compound, space group, case, functional, surface energy σ [J m-2]
(013) orthorhombic AlAg₇Ba surface, "Imm2, No. 44", -, DFT (r2SCAN), 0.7
TlBiTe2, P63/mmc, (10-13) surface, r²SCAN+rVV10, 0.4